Calculated properties

Compound & Space group & Method & Mean atomic volume [Å3/atom] \\
\hline
Ba1 Ge1 Li1 Sn1 & Cmcm & r2SCAN & 26.5 \\
Sc2SnSe4 & Pnma & r2SCAN+rVV10 & 24.2 \\